[GGA-PBE] NiMn2S4 (space group Fd-3m, no. 227): density = 4.447 g/cm³, mean distance to the nearest neighbour = 2.226 Å, lattice constant a = 9.607 Å, mean distance from the S site to its 4 nearest neighbours = 2.305 Å